Li3NbO4 (lithium orthoniobate) [Pmn21]; HSE06; computed band gap 7.13 eV
Ta8Ru [I4/mmm], (100) surface, 9.7 Å film; HISS; WF 3.91 eV
RbSe2Ti [C2/c], (0 0 1) surface plane, 11.0 Å thin film; GAM (remark: doubtful: the gap is so narrow that the bands may be crossed or inverted); computed band gap 0.06 eV
C4In2P2ScTi7 [P3m1], middle one of the dopant pairs; r²SCAN (remark: doubtful: the cell, or its vacuum, may be too small for this result); defect pairing energy (negative when pairing is favourable) 0.301 eV
Cu3La4O4S4 [Fmm2], neutral O vacancy (V_O) (site 1 of 2), vs. pure elements, 30 atoms/cell; GGA-PBEsol (remark: doubtful: it relaxed to a cell whose proportions differ from the given one's by over 8%); formation energy 3.33 eV
Mn3Sb, (111)-oriented film, approximately 9 Å thick, with Rh on the outermost Mn sites; PBEsol+SOC; WF 4.51 eV
Mg7In2Ga2 [C2/m]; PET-OMat-S (machine-learned potential); lowest zone-center optical phonon frequency (negative if imaginary) 35.84 cm-1
Rh4SbSn3Sr2 [P-4m2]; r²SCAN; a-axis length 4.580 Å; c 10.58 Å